DFT results

inward diffusion of H at the Al-terminated θ-CuAl2(001) surface, the most weakly bound atom of an adsorbed layer of 9.6 H atoms/nm² (7 per cell), with the others left on the surface, from its most stable site up to 2.15 Å deep to that 2.15 to 5 Å deep; BEEF-vdW on rescaled rev-vdW-DF2 geometries (remark: not checked against measurements; a lower minimum on the outer side makes the barrier from there higher; the saddle leads to a state with another adatom moved; not the effective barrier, as the route passes a lower minimum that would trap the atom); E$_{TS}$ − E$_{IS}$ without zero-point energy: 0.47 eV